| formula | space group | case | functional | remark | ionization potential [eV] | measured |
|---|---|---|---|---|---|---|
| Li2GeO3 | Cmc21 | (100) surface, 4.8 Å film | HSE06@PBE | - | 7.40 | - |
| tetragonal scheelite BiVO4 | - | (001) surface, 11.6 Å film | PBE | - | 7.19 | - |
| KI | No. 221 | (110) surface, 6.1 Å film | r2SCAN | - | 5.36 | KI (Fm-3m): ionisation energy 7.19 eV (photoelectric threshold) |
| Mn2SSe | P3m1 | (11-20) surface, 4.0 Å film | PBEsol | not the ground state | 4.76 | - |
| GeS | - | two-dimensional crystal | PBE | - | 5.12 | - |
| PbSi2Ge3 | No. 156 | (11-20) surface, 8.3 Å film | PBEsol | - | 4.66 | - |
| Bi2Sb4Se3Te6 | C2/m | sheet, 2 layers | r2SCAN+D4 | - | 4.97 | - |
| SnBiSbS4 | No. 160 | two-dimensional crystal, 2 layers | rVV10 | doubtful | 5.93 | - |
| LiInO2 | No. 166 | (11-20) surface, 7.9 Å film | LDA | - | 5.68 | - |
| WSeTe | - | two-dimensional crystal | PBE0@PBE | doubtful | 5.83 | - |
| ordered Mg0.75Zn0.25O | - | thin (100)-oriented layer, about 8 Å thick | HSE06@PBE | - | 6.24 | - |
| GeSc2SeTe3 | Imm2 | (100) surface, 14.5 Å film | r2SCAN | - | 4.87 | - |
| beta-KBiS2 | - | (11-20) surface, 10.2 Å film | HSE06@PBE | - | 4.79 | - |
| Si4H | - | two-dimensional crystal, with Br for the outermost H | HSE06 | - | 5.61 | - |
| Cd2ZnTe3 | No. 44 | (010) surface, 6.7 Å film | HSE06@PBE | - | 5.53 | - |
| Mo3S4SeTe | No. 8 | two-dimensional crystal, 2 layers | optB86b-vdW | doubtful | 4.88 | - |